Calculated properties

Calculations on tetragonal Mg1 Ni8 [I4/mmm] (alternating spin-up and spin-down (001) planes) with r²SCAN (remark: doubtful: it includes the strain energy of another functional's geometry) yield a total energy relative to the FM-initialised calculation of 52.09 meV per Ni atom.
Calculations on orthorhombic Au2 U1 [Cmmm] (under biaxial strain of +1% in the (001) plane) with HSE06 yield a net magnetization of 0.00 μB per atom.